WRu₂O₆ (space group Pmn2₁) | r²SCAN+U | volume 11 Å³ per atom
WAg₂K₈S₈ (space group C2), (110) slab | r²SCAN (remark: may be polar) | surface energy 0.2 J/m²
KRbO (space group R-3m) | r²SCAN | density 3.29 g/cm³ | cohesive energy 2.58 eV/atom
LuTi3Nb2Mn12 (space group Cm) | r²SCAN | bulk modulus 74 GPa